{"compound": "monoclinic HfO2", "space_group": "P21/c", "system": "N on O's site next to interstitial Li, charge -1, spin 1/2, on the O site with 4 Hf at a mean 2.20 Å, about C1 symmetry, nucleus: Hf with 7 O at 2.05 to 2.24 Å, 3.41 Å from the atom with the most spin", "method": "HSE06", "remark": "this charge is never the stable one", "N↑ − N↓ in the atom's Voronoi cell [electrons]": 0.024, "s-projected spin magnetization within the atom's PAW sphere [electrons]": 0.001, "d-orbital spin population in the atom's PAW sphere [electrons]": 0.023}